| Formula | Symmetry | Case | Functional | Remark | Result |
|---|---|---|---|---|---|
| InGaZnO4 (indium gallium zinc oxide) | P2/m, monoclinic | nitrogen–vacancy defect pair (N_{O}–Vac_{O}), with its cations ordered, on the O site with 2 Ga + 2 Zn neighbours at a mean 2.03 Å and the O site with 3 In + 1 Zn neighbours at a mean 2.12 Å, net spin 0 μB at charge +3 and 1 μB at charge +2 | HSE06 | one charge is never the lowest (negative U); the pair isn't bound at some charges; an unsure charge correction | (+2/+3) level relative to the valence band maximum 0.72 eV; (+2/+3) level's depth below the conduction band minimum 2.30 eV |
| H2O + bare siloxane-terminated α-quartz SiO2(0001) system | - | coverage 0.70 per nm², intact | RPBE-D3//r2SCAN+rVV10 | not checked against measurements | electronic adsorption energy ΔE_ads, exothermic negative -0.20 eV |